Calculated properties

DFT-PBEsol gives a neutral Nb vacancy (next to 12 Nb and 2 Ru) in Nb4Ru (space group P-1) (35-atom cell, Ru-rich) a defect formation energy of 3.20 eV. HLE16 gives the (11-20) surface of Ba2H3I (space group P-3m1) (4.4 Å film) an electron affinity of 1.71 eV.